{"compound": "TlMoF6", "space_group": "#12", "method": "r2SCAN+U", "ΔEf [eV atom⁻¹]": -2.54}
{"compound": "Tl2HfSe3", "space_group": "#11", "method": "r2SCAN+rVV10", "average net Bader charge per Tl atom [e]": 0.55, "average net Bader charge per Hf atom [e]": 2.08, "average net Bader charge per Se atom [e]": -1.06}